{"compound": "rhombohedral GaCdPdBa", "space_group": "R3m", "method": "HSE06", "enthalpy of formation [eV atom⁻¹]": -0.55}
{"compound": "Zr2CSi", "space_group": "Pmn21", "method": "MS1", "N(E) within ~0.2 eV of EF [states/eV per atom]": 0.439}
{"compound": "rhombohedral NbTl2IO6", "space_group": "R3m", "method": "LDA", "remark": "doubtful: it includes the strain energy of another functional's geometry", "enthalpy of formation [eV atom⁻¹]": -1.47}
{"compound": "tetragonal BiAgFr2Br5Cl", "space_group": "I4mm", "method": "GAM", "remark": "doubtful: it includes the strain energy of another functional's geometry", "enthalpy of formation [eV atom⁻¹]": -1.23}
{"compound": "tetragonal NiRh2MgC", "space_group": "P4/mmm", "system": "-2.4% isotropic strain within the (110) plane", "method": "r2SCAN", "unit-cell parameter a [Å]": 4.040, "cell parameter along the c axis [Å]": 3.673, "calculated density [g cm⁻³]": 8.341, "average nearest-neighbor distance ⟨dNN⟩ [Å]": 2.089, "shortest Mg nearest-neighbour distance [Å]": 2.730, "first-shell Mg bond distance (max.) [Å]": 2.921}
{"compound": "orthorhombic AuPtCuMn", "space_group": "Pmmm", "method": "OFR2", "remark": "doubtful: it includes the strain energy of another functional's geometry", "enthalpy of formation [eV atom⁻¹]": -0.23}
{"compound": "rhombohedral SnAg2Cl6", "space_group": "R-3", "method": "PET-MAD-S 1.6 (machine-learned potential)", "elastic stiffness constant C44 [GPa]": 4.73, "ν_VRH": 0.266}
{"compound": "cubic Ni4ZrMg", "space_group": "F-43m", "method": "MACE-MPA-0 (machine-learned potential)", "cell volume per atom [Å³ per atom]": 13.5}
{"compound": "hexagonal Cu3Ir2Pt", "space_group": "P-6m2", "system": "keeping the PtNi2Cu3 lattice", "method": "HSE06", "remark": "without LO-TO splitting", "maximum zone-center phonon frequency (no LO-TO splitting) [1/cm]": 293}
{"compound": "tetragonal AlGaBeSe4", "space_group": "I-4", "system": "+1.6% equibiaxial strain in (001), other strain components zero", "method": "HSE06", "average nearest-neighbor distance ⟨dNN⟩ [Å]": 2.307, "shortest Al nearest-neighbour distance [Å]": 2.421, "first-shell Al bond distance (max.) [Å]": 2.421}
{"compound": "tetragonal Pd8Mn", "space_group": "I4/mmm", "method": "r2SCAN", "net magnetization [μB/atom]": 0.75}
{"compound": "CdSiBr6", "space_group": "R-3", "method": "HSE06", "electron effective mass [m_e]": 0.35}
{"compound": "ZrTe2", "space_group": "R-3m", "method": "HSE06+D3(BJ)", "remark": "without LO-TO splitting", "maximum zone-center phonon frequency (no LO-TO splitting) [1/cm]": 234}
{"compound": "tetragonal Tl5CuY", "space_group": "P4/mmm", "method": "r2SCAN", "calculated density [g cm⁻³]": 11.04, "average nearest-neighbor distance ⟨dNN⟩ [Å]": 2.986, "unit-cell parameter a [Å]": 4.783, "cell parameter along the c axis [Å]": 7.723, "mean first-shell distance ⟨R⟩ for the Tl site [Å]": 3.262}
{"compound": "Y2IrAgC", "space_group": "P4/mmm", "method": "PET-OMat-S (machine-learned potential)", "frequency of the highest optical mode at Γ in the computed cell [1/cm]": 941.3}
{"compound": "tetragonal OsNaCsO4", "space_group": "I-4", "method": "r2SCAN", "lowest ω_opt(Γ) (< 0 if imaginary) [1/cm]": 71.21, "mean high-frequency relative permittivity": 2.449, "direction-averaged n(0)": 1.565}